r2SCAN+rVV10 run on Cs2 Mn4 Sb2 Sn1 (space group #139) finished: largest site-resolved magnetic moment = 4.26 Bohr magnetons, magnetic polarization J = 0.00 T, E(lowest non-FM order) − E(FM) = -230 meV per magnetic atom
DFT (r2SCAN) run on As1 Mn3 Na1 Te2 (space group #11) finished: largest site-resolved magnetic moment = 4.07 Bohr magnetons, magnetic polarization J = 0.00 T, E(lowest non-FM order) − E(FM) = -374 meV per magnetic atom